Simulation summary

Crystal, Symmetry, Functional, Calculated energy band gap [eV]
Ni₂Se₃, R-3, hybrid DFT (HSE06), 0.00
C18H15ClF3NO, P1, DD-RSH-CAM, 6.39